- LaHfAgN (Cmcm, orthorhombic): SevenNet-l3i5 (machine-learned potential) bulk elastic modulus 80 GPa
- ZrTaPt8 (Cmmm, orthorhombic): MACE-MPA-0 (machine-learned potential) ΔH_f -0.38 eV atom⁻¹
- In3Al4As4P3 (R3m, rhombohedral): SevenNet-0 (machine-learned potential) arithmetic mean of the Voigt and Reuss shear moduli 23.62 GPa, Hill-averaged Young's modulus 62.67 GPa, C11 102.5 GPa, C12 46.05 GPa, C13 37.49 GPa, C33 95.87 GPa
- TiMn2Se6 (P-3m1), at 4 GPa: rev-vdW-DF2 V/N 18.7 Å^3/atom
- Ca2AlCrF10 (P-1): PBEsol+DMFT long-time d-shell moment in the paramagnet (maximum over sites) 2.934 μ_B, largest unscreened (instantaneous) d-shell local moment 3.015 μ_B
- Ag4Al3 (I4mm, tetragonal), +2.4% biaxial strain in the (001) plane, other dimensions held: r2SCAN (remark: doubtful) density of states within about 0.2 eV of the Fermi energy 0.394 states/eV per atom
- IrSbTe (Pmn21, orthorhombic): MACE-MPA-0 (machine-learned potential) ΔH_f -0.43 eV atom⁻¹
- Y2GeBr2 (P-3m1): LDA ΔH_f -1.71 eV atom⁻¹
- C5H13N3O3 (P-1, triclinic), -2% biaxial strain in the (001) plane: rev-vdW-DF2 (remark: doubtful) direction-averaged hole mass m_h (harmonic mean) 7.486 m0
- SnZnTe2 (P63mc): r²SCAN+rVV10 direction-averaged hole mass m_h (harmonic mean) 0.269 m0
- Au6PNbS8 (P-4m2): PBEsol density of states within about 0.4 eV of the Fermi energy 0.129 states/eV per atom
- CsRbRuCl4Br2 (I-4m2): PBEsol+SOC density of states within about 0.2 eV of the Fermi energy 0.637 states/eV per atom, largest on-site spin moment 1.363 μ_B, maximum on-site orbital magnetic moment (absolute value) 0.225 μ_B